wurtzite ZnO doped with 16.7% Sr on the cation sites, fully relaxed, single Zn40Sr8O48 SQS, single domain
functional: DFT-PBEsol
remark: not checked against measurements
elastic constant C11: 164 GPa
elastic constant C12: 104 GPa
elastic constant C13: 94 GPa
elastic constant C33: 159 GPa
elastic constant C44: 30 GPa

rutile tin dioxide (space group P42/mnm), point defect Fe_i, charge state +3, 5 unpaired electrons, free-carrier scattering neglected, defect concentration 1 × 10²⁰ cm⁻³
functional: HSE06 (partly with r²SCAN force constants) + T-matrix and Boltzmann transport
remark: the same calculation in r2SCAN missed its lab check on dopants that give free carriers; the defect's scattering is probably a little low; leaves out scattering by the defect's spin or reorientation
in-plane (⊥ c) lattice thermal conductivity at 300 K: 22.2 W/mK
κL ∥ c at 300 K: 35.8 W/mK

single gas-phase pair of neutral C and Ca atoms, lowest electronic state found, classical scattering, repulsive part of the potential, vs. center-of-mass energy
functional: scalar-relativistic ωB97M-V
remark: not checked against measurements
momentum-transport cross section for collisions at 100 eV: 1.97 Å²
momentum-transport cross section for collisions at 300 eV: 1.11 Å²
momentum-transport cross section for collisions at 1000 eV: 0.462 Å²
momentum-transport cross section for collisions at 3000 eV: 0.180 Å²

polar orthorhombic (Pca21) HfO2 with Al on 6.25% of the cation sites, Sc on 6.25% of the cation sites and compensating vacancies on 3.12% of the O sites, stress-free, one quasi-random Hf28Al2Sc2O62 cell, lowest unconstrained path found for polarization reversal in 32 formula units
functional: r²SCAN+rVV10
remark: not checked against measurements
activation barrier for ferroelectric switching: 15.3 meV per formula unit

a-In-Ga-O (cation ratio In:Ga = 1:2), O atom (bonded to 2 In and 2 Ga at 1.91 to 2.28 Å), pristine, quenched model 2
functional: r²SCAN with semicore states
remark: such values missed their lab check; a learned potential made the glass
¹⁷O quadrupole coupling C_Q (eQV_zz/h): 2.34 MHz

amorphous MoO3 with 4.1 × 10¹⁴ OH/cm² (model of Mo native oxide), reaction O-H* + MoOF4 → O-MoOF3* + HF, lateral cell area 1.46 nm², under 10 Pa of gas
functional: transition-state theory on rev-vdW-DF2//r²SCAN+rVV10
remark: this method missed its lab check on sticking probabilities; a lower path may exist; from a constrained structure, not a true saddle; one patch of a glass that a learned potential made; other bonds change too; the product isn't quite the equation's; with estimated vibrations
lg(r_net / s⁻¹) per site, competing pathways excluded, T = 150 °C: 0.4
lg(r_net / s⁻¹) per site, competing pathways excluded, T = 250 °C: 0.8
lg(r_net / s⁻¹) per site, competing pathways excluded, T = 350 °C: 0.9
lg(r_net / s⁻¹) per site, competing pathways excluded, T = 450 °C: 1.0

bare W(110) versus amorphous SiO2 with 4.1 OH per nm², initial uptake of methoxo(methyl)bis(methylcyclopentadienyl)hafnium after the inhibitor trimethoxy(propyl)silane (100 Pa; a full layer wherever it stays), precursor at 10 Pa
functional: transition-state theory on optB88-vdW//r²SCAN+rVV10 (no better than guessing on published processes)
remark: r2SCAN+rVV10 missed its lab check on sticking probabilities; first steps on ideal surfaces, not a film's selectivity; one patch of a glass that a learned potential made; the limits are for a further step that takes 1 s or no time; the reference surface relaxed to a lower form; the slab has a lower form; this approach missed its lab check on selectivity
lower limit of log10 of the uptake-rate ratio W(110)/SiO2 at 150 °C: -14.7
upper limit of log10 of the uptake rate on W(110) over that on SiO2 at 150 °C: 0.0

V_O + H near the interface of a-Al2O3 on a-InGaZnO4, in the amorphous Al2O3, 2.0 Å away from interface 1
functional: DFT (r2SCAN)
remark: one site in one model; the passivant doesn't stay bonded at the defect; its depth differs with its charge; this method missed its lab check
oxygen-hydrogen bond length, charge state +3: 0.995 Å
harmonic O–H stretching wavenumber in charge state +3: 3090 cm-1
anharmonic O-H stretch vibration wavenumber, q = +3: 2756 cm-1
harmonic O-D stretching-mode wavenumber in the +3 charge state: 2249 cm-1
O-D stretch frequency including anharmonicity, defect charge +3: 2072 cm-1

fluorine substituting for oxygen in amorphous InGaZnO4, at an O site with original In–O bond lengths of 2.05, 2.06 and 2.12 Å
functional: DFT (r2SCAN)
remark: a learned potential made the glass; not checked against measurements; one site in one model
energy of the oxygen vacancy filling reaction with half a molecule of F2 (defect charge 0 unfilled and +1 filled, Fermi level at the conduction band minimum, negative if favoured): -4.44 eV
energy of the oxygen vacancy filling reaction with half a molecule of F2 (defect charge +2 unfilled and +1 filled, Fermi level at the conduction band minimum, negative if favoured): -4.00 eV

(0001)-oriented β-Si3N4 with surface concentrations of 6.0 × 10¹⁴ NH2/cm² and 6.0 × 10¹⁴ NH/cm², Zr atom (in C9H17N2Zr; bonded to 2 N and 5 C, and to N of the surface) of the adsorbed product of the step N-H* + ZrCp(NMe2)3 → N-Zr(C5H5)(NMe2)2* + HNMe2, surface coverage 0.67 nm⁻²
functional: r²SCAN+rVV10
remark: the product may have lower forms
d_min(Zr–N): 2.04 Å
longest Zr–N bond: 2.10 Å
d_min(Zr–C): 2.51 Å
longest Zr–C bond: 2.57 Å
adsorbate–surface Zr–N bond length: 2.11 Å
perpendicular height above the outermost heavy atom of the adsorbate-free substrate: 2.2 Å

monoclinic HfO2 (space group P21/c), interstitial Mo, charge +3, spin 1/2, about C1 symmetry, nucleus: Hf with 7 O at 2.06 to 2.21 Å, 2.89 Å from the atom with the most spin
functional: r²SCAN on HSE06 geometries
remark: hardly checked against measurements for such a metal; the isotropic part lacks core polarization
isotropic component of the ¹⁷⁷Hf hyperfine tensor: -9.67 MHz
¹⁷⁷Hf anisotropic hyperfine parameter b (A∥ = a + 2b): 2.13 MHz

single gas-phase pair of neutral Ga and Ba atoms, for the lowest-energy unrestricted determinant found
functional: scalar-relativistic CCSD(T)
remark: unlike r2SCAN's
twice the total spin projection (2S_z) at 0.6 Å: 1
twice the total spin projection (2S_z) at 0.8 Å: 1